Simulation summary

r²SCAN+rVV10 predicts that orthorhombic RbI₂Br (#62) has a dn_avg/dP of 96.67 10⁻³ per GPa, a maximum stress-optic constant C of 93.31 per TPa, a maximum acousto-optic figure of merit M2 for longitudinal waves of 419.15 10⁻¹⁵ s³/kg and a max. Brillouin FOM (n⁷p²/ρv) of 4243 10⁻⁹ m² s/kg.
r²SCAN+rVV10 predicts that KBr3 (Pnnm) has a dn_avg/dP of 78.29 10⁻³ per GPa, a maximum acousto-optic figure of merit M2 for longitudinal waves of 279.1 10⁻¹⁵ s³/kg and a max. Brillouin FOM (n⁷p²/ρv) of 2573.6 10⁻⁹ m² s/kg.
DFT (r2SCAN) predicts that K2PtBr6 (I4/m) has a dn_avg/dP of 97.78 10⁻³ per GPa, a maximum stress-optic constant C of 91.06 per TPa, a maximum acousto-optic figure of merit M2 for longitudinal waves of 460.92 10⁻¹⁵ s³/kg and a max. Brillouin FOM (n⁷p²/ρv) of 2896.8 10⁻⁹ m² s/kg.
DFT (PBEsol) gives Rb2TlIBr2 (P-3m1) a dn_avg/dP of 48.91 10⁻³ per GPa, a maximum stress-optic constant C of 141.11 per TPa and a maximum acousto-optic figure of merit M2 for longitudinal waves of 365.65 10⁻¹⁵ s³/kg.